{"compound": "slab model of the tetragonal HfO2 (101) surface (P42/nmc, free-standing, 6 cation layers)", "system": "indexed on a 3.6 × 3.6 × 5.2 Å cell, with 2 H2O taken up on each face, doped with 2 La for Hf and 1 O vacancy per 45 Å² cell, dopants in the second cation layer at the face with the lower vacuum level before doping", "method": "LDA on r2SCAN+rVV10 geometries", "remark": "not checked against measurements", "La dopant formation energy with hexagonal La2O3 as source and monoclinic HfO2 as sink [eV per La]": -0.008}